First-principles data

According to DFT-r2SCAN, silicon-doped tetragonal-phase HfO₂ (P42/nmc), doping level 6.25% of cation sites (clamped to the polar phase's (001) plane at -3% biaxial strain, in its own lowest orientation, one quasi-random Hf30Si2O64 cell) (remark: the same calculation in r2SCAN+rVV10 missed its lab check; the tetragonal cell is distorted, and is tetragonal only on average) has an energy referenced to the polar Pca21 film of -42.3 meV per formula unit.